First-principles data

(0001) A7 Sb surface, 18.4 Å slab
functional: LDA
density of electronic states g(E) within roughly 0.2 eV on either side of the Fermi level: 0.122 states/eV per atom

tetragonal WReO6 in #123, neutral Re monovacancy (V(Re)), 32-atom supercell, elemental reference states
functional: PET-OMAD-S (machine-learned potential)
E_f: 12.73 eV